First-principles data

At the r2SCAN+rVV10 level, the band of the O-H stretch of hydrogen-bonded OH bonded to Si (one mode per cell) at the reacting site after the step O-H* + O-MoOCl3* → (O)2MoOCl2* + HCl (earlier: MoOCl4 binds at O-H and loses Cl as HCl) on amorphous SiO2 surface carrying 4.1 × 10¹⁴ OH/cm² (slab model with a cell area of 1.5 nm²) (remark: one small patch, and a learned potential made the glass; the product may have lower forms) shows a mean length of the stretching bonds of 0.973 Å, a Cartesian force constant between the bond's two atoms (along the bond) of 43.7 eV/Å² and a hydrogen-bond length from H to O of 1.77 Å.